| crystal | space group | functional | remark | result |
|---|---|---|---|---|
| MgNiO<sub>2</sub> | I4<sub>1</sub>/amd, No. 141 | PBEsol | not the ground state | DOS near E<sub>F</sub> (about ±0.2 eV) 0.270 states/eV per atom; spin polarization P close to the Fermi level -24.77 %; highest spin magnetic moment among all atomic sites 1.395 μB |
| RhTa<sub>2</sub>W | Fm-3m, No. 225 | vdW-DF-cx | - | lowest ω<sub>opt</sub>(Γ) (< 0 if imaginary) 146.8 cm⁻¹ |